Simulation summary

When MoS<sub>4</sub>W [#187] is calculated with r2SCAN+rVV10, the frequency-pressure slope of the highest phonon mode is 2.6 cm-1/GPa, the mode Grüneisen parameter γ(ω<sub>max</sub>) is 0.22, the smallest Gruneisen parameter of phonon modes at 50 cm-1 and above is 0.2 and the K is 41 GPa.